Calculations on an unsupported 6-cation-layer Hf0.5Zr0.5O2 (101) slab cleaved from the tetragonal P42/nmc phase (indexed on a 3.6 × 3.6 × 5.2 Å cell, Hf and Zr in alternate planes, bare, doped with 2 N for O and 1 O vacancy per 45 Å² cell, dopants in the middle layers) with one-shot HSE06 on r2SCAN+rVV10 orbitals and geometries (remark: not checked against measurements; the doped film is only metastable) yield an energy to dissolve nitrogen, consuming NH3 and producing H2O of 2.667 eV per N.
Calculations on a free-standing (101) film of 6 cation layers cut from tetragonal (P42/nmc) HfO2 (indexed on a 3.6 × 3.6 × 5.2 Å cell, bare, doped with 1 N for O and 1 F for O per 45 Å² cell, dopants in the outermost cation layer) with r2SCAN+rVV10 (remark: not checked against measurements; the doped film is only metastable) yield a solution energy (taking up HF and NH3 and giving off H2O) of 1.112 eV per N and a doping-induced change in the vacuum level difference (dopant-side surface minus opposite surface) of -0.31 eV.